Calculated properties

Q: What does PET-OMat-S (machine-learned potential) give for PtNiGeSi in P21/m?
A: The volume is 14.7 Å3/atom.

Task: estimate the LDA result for the (001) surface plane of Co2Al5 in C2/m (11.9 Å thick film).
Answer: DOS near EF (about ±0.2 eV) 0.487 states/eV per atom

Task: estimate the GGA-PBEsol result for La4ScIn3O12 in P-1 (remark: doubtful).
Answer: hole effective mass mh* harmonically averaged over directions 1.528 m_0

Q: What does r²SCAN+D3(BJ)-ATM give for an atomically thin sheet of Mo3S4Se2 in Cm (layer count 1) (remark: doubtful: it includes the strain energy of another functional's geometry)?
A: The formation energy is -0.90 eV per atom.

Task: estimate the HSE06@PBE result for the (010) surface plane of LaSbO4 in Pbcn (12.9 Å thick film).
Answer: IP 6.50 eV

Q: What does GGA-PBEsol give for a (100) thin film of NbSiAs (ca. 10 Å thick)?
A: The a-axis lattice constant is 3.475 angstrom, the unit-cell parameter b is 7.877 angstrom, the mean NN distance is 2.564 angstrom and the separation of the outermost nuclei along the surface normal is 8.692 angstrom.

Q: What does SevenNet-0 (machine-learned potential) give for the (111) surface of cuprite-type Ag2O in Pn-3m (8.0 Å film)?
A: The surface energy per unit area is 0.47 J m⁻².

Q: What does PBEsol+D3(BJ) give for CsRbLiInCl6 in R3m (remark: doubtful: it includes the strain energy of another functional's geometry)?
A: The energy relative to the composition-weighted average of Cs2LiInCl6 and Rb2LiInCl6 in their R-3m forms is 1.277 meV/atom.

Task: estimate the GGA-PBE result for a neutral O vacancy (site 3 of 3) in MgZn2O3 in Cmc21 (24-atom cell).
Answer: average outward displacement of the defect's nearest neighbors -0.114 angstrom and max. displacement of host atoms 0.202 angstrom

Task: estimate the GGA-PBEsol result for the (11-20) surface plane of Li2F in P-3m1 (4.3 Å thick film).
Answer: surface energy per unit area 0.65 J m⁻²

Task: estimate the WC result for a (11-20) thin film of SrCd2Sb2 (ca. 9 Å thick).
Answer: electron affinity 3.28 eV

Q: What does GGA-PBE give for a (010) thin film of PdAuSn8 (approximately 12 Å thick, indexed in the ordered unit cell, with In on the outermost Sn sites) (remark: doubtful)?
A: The DOS near EF (about ±0.2 eV) is 0.437 states/eV per atom.

Task: estimate the SevenNet-0 (machine-learned potential) result for Ge2TiSiN4O2 in P1.
Answer: volume 14.3 Å3/atom

Task: estimate the GGA-PBE result for the (100) surface plane of PdNiGe2 in Pmn21 (7.1 Å thick film).
Answer: mean NN distance 2.395 angstrom, film thickness t from the outermost nuclear positions 5.259 angstrom and shortest interatomic distance 2.317 angstrom

Task: estimate the r²SCAN result for a (100) thin film of NiGe (~8 Å thick, outermost Ge replaced by Al) (remark: doubtful).
Answer: DOS near EF (about ±0.2 eV) 0.541 states/eV per atom

Task: estimate the LDA result for a Hg atom occupying an Al lattice site in ScAlN2 in R-3m (1 out of 8) (remark: doubtful: it includes the strain energy of another functional's geometry).
Answer: substitution energy 7.57 eV